## Si(100)-(2×1), with one NH2 and one H on each dimer, and every NH2 on the same side of the row, surface Si atom (bonded to 3 Si, and to C of the adsorbate; 1.7 Å below the adsorbate-free surface's top heavy atom; one of 2 alike) beside reacted hexafluorobutadiene (turned into C4H4F6N2 (with H4N2 from the slab, on Si)), coverage 0.85 per nm²
r²SCAN+rVV10 results
remark: other products may be lower
min. Si-Si bond distance: 2.32 Å
maximum Si–Si bond length: 2.42 Å
Si(surface)-C(adsorbate) bond distance: 2.03 Å